Simulation summary

Within G0W0@ωB97X-D3(BJ)//ωB97X-D3(BJ), gaseous i-C3F7OCH3 (name: heptafluoroisopropyl methyl ether) is found to have a binding energy of occupied level 1, counted from the highest, with levels of like energy grouped of 12.2 eV, a binding energy of occupied level 2, counted from the highest, with levels of like energy grouped of 13.2 eV, a binding energy of occupied level 3, counted from the highest, with levels of like energy grouped of 14.2 eV, a binding energy of occupied level 4, counted from the highest, with levels of like energy grouped of 15.3 eV, a binding energy of occupied level 5, counted from the highest, with levels of like energy grouped of 15.8 eV and a binding energy of occupied level 6, counted from the highest, with levels of like energy grouped of 16.0 eV.

Within G0W0@ωB97X-D3(BJ)//ωB97X-D3(BJ), gaseous SiHFI2 (name: fluorodiiodosilane) is found to have a binding energy of occupied level 1, counted from the highest, with levels of like energy grouped of 10.0 eV, a binding energy of occupied level 2, counted from the highest, with levels of like energy grouped of 10.5 eV, a binding energy of occupied level 3, counted from the highest, with levels of like energy grouped of 10.9 eV, a binding energy of occupied level 4, counted from the highest, with levels of like energy grouped of 12.1 eV, a binding energy of occupied level 5, counted from the highest, with levels of like energy grouped of 12.9 eV and a binding energy of occupied level 6, counted from the highest, with levels of like energy grouped of 15.8 eV.

Within G0W0@ωB97X-D3(BJ)//ωB97X-D3(BJ), gaseous RhH(chd) (name: (1,3-cyclohexadiene)hydridorhodium) (remark: not checked against measurements) is found to have a binding energy of occupied level 1, counted from the highest, with levels of like energy grouped of 7.5 eV, a binding energy of occupied level 2, counted from the highest, with levels of like energy grouped of 8.2 eV, a binding energy of occupied level 3, counted from the highest, with levels of like energy grouped of 8.3 eV, a binding energy of occupied level 4, counted from the highest, with levels of like energy grouped of 9.3 eV, a binding energy of occupied level 5, counted from the highest, with levels of like energy grouped of 10.5 eV and a binding energy of occupied level 6, counted from the highest, with levels of like energy grouped of 11.5 eV.

Within G0W0@ωB97X-D3(BJ)//ωB97X-D3(BJ), gaseous WF6 (name: tungsten hexafluoride) (remark: not checked against measurements) is found to have a binding energy of occupied level 1, counted from the highest, with levels of like energy grouped of 15.6 eV, a binding energy of occupied level 2, counted from the highest, with levels of like energy grouped of 16.3 eV, a binding energy of occupied level 3, counted from the highest, with levels of like energy grouped of 17.1 eV, a binding energy of occupied level 4, counted from the highest, with levels of like energy grouped of 18.7 eV, a binding energy of occupied level 5, counted from the highest, with levels of like energy grouped of 18.8 eV and a binding energy of occupied level 6, counted from the highest, with levels of like energy grouped of 19.6 eV.

Within G0W0@ωB97X-D3(BJ)//ωB97X-D3(BJ), gaseous TaH4 (name: tantalum tetrahydride) (remark: not checked against measurements) is found to have a binding energy of occupied level 1, counted from the highest, with levels of like energy grouped of 7.7 eV, a binding energy of occupied level 2, counted from the highest, with levels of like energy grouped of 11.4 eV, a binding energy of occupied level 3, counted from the highest, with levels of like energy grouped of 11.7 eV and a binding energy of occupied level 4, counted from the highest, with levels of like energy grouped of 13.0 eV.

Within G0W0@ωB97X-D3(BJ)//ωB97X-D3(BJ), gaseous TaCl5(NCMe) (name: (acetonitrile)pentachlorotantalum) (remark: not checked against measurements) is found to have a binding energy of occupied level 1, counted from the highest, with levels of like energy grouped of 10.3 eV, a binding energy of occupied level 2, counted from the highest, with levels of like energy grouped of 11.0 eV, a binding energy of occupied level 3, counted from the highest, with levels of like energy grouped of 11.4 eV, a binding energy of occupied level 4, counted from the highest, with levels of like energy grouped of 12.3 eV, a binding energy of occupied level 5, counted from the highest, with levels of like energy grouped of 12.8 eV and a binding energy of occupied level 6, counted from the highest, with levels of like energy grouped of 13.1 eV.

Within G0W0@ωB97X-D3(BJ)//ωB97X-D3(BJ), gaseous Ir(O2CH)3 (name: tris(formato)iridium) (remark: not checked against measurements) is found to have a binding energy of occupied level 1, counted from the highest, with levels of like energy grouped of 9.0 eV, a binding energy of occupied level 2, counted from the highest, with levels of like energy grouped of 9.5 eV, a binding energy of occupied level 3, counted from the highest, with levels of like energy grouped of 11.9 eV, a binding energy of occupied level 4, counted from the highest, with levels of like energy grouped of 12.2 eV, a binding energy of occupied level 5, counted from the highest, with levels of like energy grouped of 12.7 eV and a binding energy of occupied level 6, counted from the highest, with levels of like energy grouped of 13.4 eV.

gaseous HfEtCl (name: chloro(ethyl)hafnium) was studied in G0W0@ωB97X-D3(BJ)//ωB97X-D3(BJ) (remark: not checked against measurements; the spin-orbit correction may lower a closed shell slightly too much), where its binding energy of occupied level 1, counted from the highest, with levels of like energy grouped equals 7.0 eV, its binding energy of occupied level 2, counted from the highest, with levels of like energy grouped equals 9.7 eV, its binding energy of occupied level 3, counted from the highest, with levels of like energy grouped equals 11.9 eV, its binding energy of occupied level 4, counted from the highest, with levels of like energy grouped equals 12.6 eV, its binding energy of occupied level 5, counted from the highest, with levels of like energy grouped equals 13.1 eV and its binding energy of occupied level 6, counted from the highest, with levels of like energy grouped equals 13.8 eV.

gaseous YCl (name: yttrium monochloride) was studied in G0W0@ωB97X-D3(BJ)//ωB97X-D3(BJ) (remark: not checked against measurements), where its binding energy of occupied level 1, counted from the highest, with levels of like energy grouped equals 6.5 eV, its binding energy of occupied level 2, counted from the highest, with levels of like energy grouped equals 11.7 eV, its binding energy of occupied level 3, counted from the highest, with levels of like energy grouped equals 12.4 eV, its binding energy of occupied level 4, counted from the highest, with levels of like energy grouped equals 24.0 eV and its binding energy of occupied level 5, counted from the highest, with levels of like energy grouped equals 34.3 eV.

Within G0W0@ωB97X-D3(BJ)//ωB97X-D3(BJ), gaseous InEtCl (name: chloro(ethyl)indium) (remark: not checked against measurements) is found to have a binding energy of occupied level 1, counted from the highest, with levels of like energy grouped of 7.9 eV, a binding energy of occupied level 2, counted from the highest, with levels of like energy grouped of 9.8 eV, a binding energy of occupied level 3, counted from the highest, with levels of like energy grouped of 10.6 eV, a binding energy of occupied level 4, counted from the highest, with levels of like energy grouped of 10.8 eV, a binding energy of occupied level 5, counted from the highest, with levels of like energy grouped of 12.8 eV and a binding energy of occupied level 6, counted from the highest, with levels of like energy grouped of 13.0 eV.

Within G0W0@ωB97X-D3(BJ)//ωB97X-D3(BJ), gaseous GaClBr2 (name: dibromochlorogallium) is found to have a binding energy of occupied level 1, counted from the highest, with levels of like energy grouped of 11.3 eV.

Within G0W0@ωB97X-D3(BJ)//ωB97X-D3(BJ), gaseous MoO2Br2 (name: dibromodioxomolybdenum) (remark: not checked against measurements) is found to have a binding energy of occupied level 1, counted from the highest, with levels of like energy grouped of 11.3 eV, a binding energy of occupied level 2, counted from the highest, with levels of like energy grouped of 11.6 eV, a binding energy of occupied level 3, counted from the highest, with levels of like energy grouped of 12.0 eV, a binding energy of occupied level 4, counted from the highest, with levels of like energy grouped of 12.3 eV, a binding energy of occupied level 5, counted from the highest, with levels of like energy grouped of 12.6 eV and a binding energy of occupied level 6, counted from the highest, with levels of like energy grouped of 13.3 eV.